{"compound": "amorphous InGaZnO4 (cooled at 270 K/ps)", "system": "O atom (bonded to 1 In and 2 Ga; 2.28 Å from the defect) at an O vacancy holding two H (charge +2; as one H on metal and a hydroxyl; the missing O was bonded to 1 In, 1 Ga and 2 Zn; nearest metals Ga at 1.8 Å, In at 2.1 Å, Zn at 2.4 Å, Zn at 2.5 Å and In at 3.5 Å)", "method": "DFT (r2SCAN)", "remark": "such values missed their lab check; a learned potential made the glass; the sign means little, as η is near 1", "electric quadrupole coupling constant C_Q of the O-17 nucleus [MHz]": 3.57, "EFG tensor asymmetry": 0.91}